DFT results

WC gives ordered In₀.₂₅Al₀.₇₅P (R3m, #160) (+0.75% biaxial strain in the (10-10) plane) a direction-averaged hole mass mh (harmonic mean) of 0.343 mₑ, a strain energy Es of 1.183 meV atom⁻¹ and a half-trace of the in-plane stress tensor (compression negative) of 1.139 GPa.
r2SCAN predicts that monoclinic HfO2 (P21/c) (-0.75% biaxial strain in the (001) plane) (remark: doubtful) has a direction-averaged hole mass mh (harmonic mean) of 2.664 mₑ and a strain energy Es of 1.920 meV atom⁻¹.
PBEsol+D3 predicts that ordered Ga₀.₁₂₅Al₀.₈₇₅N (Cm, #8) has a direction-averaged hole mass mh (harmonic mean) of 0.716 mₑ.
PBE+D3(BJ) predicts that WSSe (Cm, #8) (+1.6% biaxial strain in the (100) plane) has a direction-averaged hole mass mh (harmonic mean) of 0.677 mₑ, a strain energy Es of 7.430 meV atom⁻¹ and a half-trace of the in-plane stress tensor (compression negative) of 3.985 GPa.
revTPSS predicts that Sr2HfSnO6 (I4/m) (remark: doubtful) has a direction-averaged hole mass mh (harmonic mean) of 2.093 mₑ.
PBEsol predicts that YSc₂AlN₄ (I4̄m2, #119) (-0.75% biaxial strain in the (001) plane) (remark: doubtful: the gap is so narrow that the bands may be inverted) has a direction-averaged hole mass mh (harmonic mean) of 0.283 mₑ.
r2SCAN+D3(BJ) gives WMoS2Se2 (Pm) (+1.5% biaxial strain in the (001) plane) a direction-averaged hole mass mh (harmonic mean) of 0.707 mₑ, a strain energy Es of 6.687 meV atom⁻¹ and a half-trace of the in-plane stress tensor (compression negative) of 3.761 GPa.
LDA gives Sr₂AlNbO₆ (P4/mmm, #123) (-2% biaxial strain in the (100) plane) (remark: doubtful) a direction-averaged hole mass mh (harmonic mean) of 1.206 mₑ.
LDA gives ordered Mg₀.₂₅Cd₀.₂₅Zn₀.₅O (Pm, #6) (+2% uniaxial strain along [001]) a direction-averaged hole mass mh (harmonic mean) of 0.530 mₑ, a strain energy Es of 1.558 meV atom⁻¹ and a tension-positive uniaxial stress of 2.099 GPa.
PBEsol predicts that B₃Sb₂As (Imm2, #44) (+0.75% biaxial strain in the (001) plane) has a direction-averaged hole mass mh (harmonic mean) of 0.228 mₑ, a strain energy Es of 1.328 meV atom⁻¹ and a half-trace of the in-plane stress tensor (compression negative) of 1.743 GPa.
PBE gives SnZnSeTe (P3m1, #156) a direction-averaged hole mass mh (harmonic mean) of 0.477 mₑ.
PBE gives CaSrTi2O6 (P4/mmm) (at 6 GPa) (remark: doubtful) a direction-averaged hole mass mh (harmonic mean) of 1.147 mₑ.
LDA gives BiGaS2Te (Imm2) a direction-averaged hole mass mh (harmonic mean) of 1.343 mₑ.
PBEsol predicts that ordered Sc₀.₅Al₀.₅N (P4/mmm, #123) (+3% shear strain between [100] and [001]) has a direction-averaged hole mass mh (harmonic mean) of 0.313 mₑ, a strain energy Es of 5.630 meV atom⁻¹ and a τ of 6.066 GPa.
PBEsol gives Mg₅ZnO₆ (C2/m, #12) (-2.4% biaxial strain in the (001) plane) (remark: doubtful) a direction-averaged hole mass mh (harmonic mean) of 1.614 mₑ.
PBEsol gives ScInGaN₃ (Imm2, #44) a direction-averaged hole mass mh (harmonic mean) of 0.815 mₑ, a polycrystalline shear modulus in the Voigt-Reuss-Hill approximation of 54.24 GPa, a modulus of elasticity (Hill average) of 145.5 GPa, a Poisson's ratio (Voigt–Reuss–Hill average) of 0.341 and a polycrystalline P-wave velocity of 6.388 km/s.
GFN1-xTB (tight binding) predicts that ordered W₀.₅Mo₀.₅S₂ (P6̄m2, #187) (+1.5% biaxial strain in the (0001) plane, other dimensions held) (remark: doubtful: it relaxed to a cell whose proportions differ from the given one's by over 8%) has a direction-averaged hole mass mh (harmonic mean) of 0.700 mₑ, a strain energy Es of 5.140 meV atom⁻¹ and a half-trace of the in-plane stress tensor (compression negative) of 3.087 GPa.
LAK gives CaMg₂PBi (P3m1, #156) (+2.4% biaxial strain in the (11-20) plane) a direction-averaged hole mass mh (harmonic mean) of 0.212 mₑ, a strain energy Es of 8.224 meV atom⁻¹ and a half-trace of the in-plane stress tensor (compression negative) of 2.046 GPa.
r2SCAN gives ordered In₀.₈Al₀.₂P (R3m, #160) a direction-averaged hole mass mh (harmonic mean) of 0.208 mₑ.
PBE gives Na₂CO₃ (C2/m, #12) (remark: doubtful) a direction-averaged hole mass mh (harmonic mean) of 3.133 mₑ.
LDA gives BaPbN₂C₂S₂Cl₂ (Pm, #6) (-2.4% uniaxial strain along [010], other dimensions held) (remark: doubtful) a direction-averaged hole mass mh (harmonic mean) of 0.876 mₑ.
r2SCAN+D3(BJ) predicts that ordered MoSe₁.₅Te₀.₅ (Imm2, #44) (+3% biaxial strain in the (010) plane) has a direction-averaged hole mass mh (harmonic mean) of 0.855 mₑ, a strain energy Es of 22.78 meV atom⁻¹ and a half-trace of the in-plane stress tensor (compression negative) of 5.495 GPa.
PBE+rVV10L gives CaTi₂O₅ (Pmmn, #59) (at 5 GPa) a direction-averaged hole mass mh (harmonic mean) of 2.284 mₑ.
PBEsol gives ZrTiO4 (Pc) (+1.5% uniaxial strain along [100]) (remark: doubtful) a direction-averaged hole mass mh (harmonic mean) of 2.700 mₑ.